Simulation summary

PtPdSi2 (Pmn21), (100) surface, 5.3 Å film
functional: DFT-PBE
vacuum work function: 4.72 eV

tetragonal Ag2AlGaTe4 (No. 82)
functional: PW91
polycrystalline longitudinal elastic wave velocity v_l: 3.560 km/s
transverse sound velocity v_t of the polycrystalline aggregate: 1.751 km/s
Θ_D (elastic): 184.4 K